At the r2SCAN level, PtZn5 (C2/m) shows a bulk resistivity times mean free path along the axis where the product is largest of 11.5 ×10⁻¹⁶ Ω m².
According to r2SCAN, Sr4Zn2In (#166) has a bulk resistivity times mean free path along the axis where the product is largest of 28.4 ×10⁻¹⁶ Ω m².
According to r2SCAN, RhPt4Cu4 (#139) has a bulk resistivity times mean free path along the axis where the product is largest of 10.3 ×10⁻¹⁶ Ω m².
According to r2SCAN, Hf8Pd3Ag (#123) has a bulk resistivity times mean free path along the axis where the product is largest of 36.1 ×10⁻¹⁶ Ω m².
According to r2SCAN, Pd12PtAu3 (P4/mmm) has a bulk resistivity times mean free path along the axis where the product is largest of 11.0 ×10⁻¹⁶ Ω m² and a degree of transport spin polarisation of 25 %.
At the r2SCAN level, Sc2PtSb (Amm2) shows a bulk resistivity times mean free path along the axis where the product is largest of 42.3 ×10⁻¹⁶ Ω m².
At the r2SCAN level, CrNb3Se6 (P6322) shows a bulk resistivity times mean free path along the axis where the product is largest of 113 ×10⁻¹⁶ Ω m² and a degree of transport spin polarisation of 47 %.
At the r2SCAN level, MgPd4Al3 (P4/mmm) shows a bulk resistivity times mean free path along the axis where the product is largest of 9.14 ×10⁻¹⁶ Ω m².
According to r2SCAN, Ca6Pd5Ag (Cmmm) has a bulk resistivity times mean free path along the axis where the product is largest of 21.6 ×10⁻¹⁶ Ω m².
At the r2SCAN level, BaCoGe2 (Cmcm) shows a bulk resistivity times mean free path along the axis where the product is largest of 147 ×10⁻¹⁶ Ω m².
According to r2SCAN, Sr3PaO6 (#148) has a bulk resistivity times mean free path along the axis where the product is largest of 112 ×10⁻¹⁶ Ω m² and a degree of transport spin polarisation of -100 %.
At the r2SCAN level, Pd9AuIn2 (#123) shows a bulk resistivity times mean free path along the axis where the product is largest of 14.0 ×10⁻¹⁶ Ω m².
At the r2SCAN level, FeCoAs4 (#10) shows a bulk resistivity times mean free path along the axis where the product is largest of 189 ×10⁻¹⁶ Ω m² and a degree of transport spin polarisation of 11 %.
According to r2SCAN, Au3Al2 (Pnma) has a bulk resistivity times mean free path along the axis where the product is largest of 21.8 ×10⁻¹⁶ Ω m².
At the r2SCAN level, Co4Zn3 (#139) shows a bulk resistivity times mean free path along the axis where the product is largest of 14.8 ×10⁻¹⁶ Ω m² and a degree of transport spin polarisation of 52 %.
According to r2SCAN, ScMnGe (#62) has a bulk resistivity times mean free path along the axis where the product is largest of 58.1 ×10⁻¹⁶ Ω m².